Calculated properties

compound & case & functional & remark & electric quadrupole coupling constant C_Q of the O-17 nucleus [MHz] \\
\hline
a-In-Ga-O (cation ratio In:Ga = 2:1) & O atom (bonded to 1 In and 2 Ga; 2.87 Å from the defect) at an O vacancy holding two H (charge 0; as two H on metals; the missing O was bonded to 1 In and 2 Ga; nearest metals Ga at 1.9 Å, Ga at 2.0 Å, In at 2.5 Å, In at 3.1 Å and In at 3.3 Å) & HSE06 on r2SCAN geometries & such values missed their lab check; a learned potential made the glass & 5.68 \\
a-In-Ga-O (cation ratio In:Ga = 1:5) & O atom (bonded to 3 Ga; 3.12 Å from the defect) at an O vacancy holding one H (charge +1; as H on metal; the missing O was bonded to 3 Ga; nearest metals Ga at 1.5 Å, Ga at 1.9 Å, Ga at 3.4 Å, Ga at 3.6 Å and Ga at 3.6 Å) & LAK on r2SCAN geometries & such values missed their lab check; a learned potential made the glass; includes a lasting rearrangement of the glass & 6.76 \\